Compound & System & Method & Shortest O-Mo contact [Å] & q_Bader(O solute) [e] & Voronoi volume of the O solute [Å3] \\
\hline
O interstitial at the asymmetric Σ17 (1 -5 5)/(-7 -1 1) grain boundary in bcc Mo (misorientation 61.9°) & site ranked 51 of 60 from the most stable by a learned potential, 0.71 solute atoms per nm² & r2SCAN meta-GGA & 2.00 & -1.25 & 12.0 \\